{"compound": "C", "space_group": "Fd-3m", "system": "N on C's site next to Sn on C's site, charge -1, Cs symmetry", "method": "DFT-r2SCAN", "⟨d(N–C)⟩ over 2 C neighbors of the defect N [Å]": 1.344, "total magnetic moment (spin contribution) [Bohr magnetons]": 0}